Computed values

According to r2SCAN ΔSCF on r2SCAN+rVV10 geometries, a C atom (bonded to 3 H and Ga; C-Ga 1.97 Å; one of 2 alike) of intact adsorbed GaMe3 on 0.25 ML O(hcp)/Ru(0001)-(2×2) (coverage 0.99 per nm²) (remark: its lab check passed, but had no case like this; at best metastable, as a reacted form is lower) has a BE(C 1s) relative to the Fermi edge with single-line experimental calibration of 282.84 eV.